Calculated properties

Crystal; Symmetry; Method; Energy of formation [eV per atom]
tetragonal intermetallic Rh3CuIn2; #123; r²SCAN; -0.32
monoclinic gold zirconium telluride Au2ZrTe3; #11; r2SCAN+rVV10; -0.51